Computed values

Calculations on InCl3 on unpassivated, bare W(110) (coverage 0.88 per nm², reacted: split into In (on W) and 3 × Cl (on W), 3 In-Cl bonds opened) with vdW-DF2 yield a shortest bond from adsorbate Cl to surface W of 2.57 Å.